{"formula": "a-InGaZnO4", "case": "Zn atom (bonded to 4 O; 2.56 Å from the defect) at interstitial H (charge -1; as H on metal; nearest metals Zn at 1.7 Å, In at 1.9 Å, Zn at 2.6 Å, Zn at 3.4 Å and Ga at 3.4 Å)", "xc": "HSE06 on r²SCAN geometries", "remark": "such values missed their lab check; a learned potential made the glass; usually not the lowest form at this charge", "nuclear quadrupole coupling constant C_Q of ⁶⁷Zn [MHz]": -20.3}
{"formula": "a-InZnO (In:Zn = 1:3)", "case": "Zn atom (bonded to 4 O; 2.43 Å from the defect) at an O vacancy holding two H (charge +2; as one H on metal and a hydroxyl; the missing O was bonded to 3 In and 1 Zn; nearest metals Zn at 2.1 Å, In at 2.1 Å, In at 2.2 Å, In at 2.7 Å and Zn at 2.8 Å)", "xc": "r2SCAN", "remark": "such values missed their lab check; a learned potential made the glass", "nuclear quadrupole coupling constant C_Q of ⁶⁷Zn [MHz]": 31.2, "EFG asymmetry parameter η": 0.65}
{"formula": "amorphous In-Ga-Zn oxide (In:Ga:Zn = 1:1:4)", "case": "Zn atom (bonded to 4 O; 3.83 Å from the defect) at an O vacancy holding one H (charge +1; as H on metal; the missing O was bonded to 1 Ga and 2 Zn; nearest metals Ga at 1.7 Å, Zn at 1.9 Å, Zn at 2.9 Å, Ga at 3.4 Å and Zn at 3.4 Å)", "xc": "HSE06 on r²SCAN geometries", "remark": "such values missed their lab check; a learned potential made the glass", "nuclear quadrupole coupling constant C_Q of ⁶⁷Zn [MHz]": 19.0}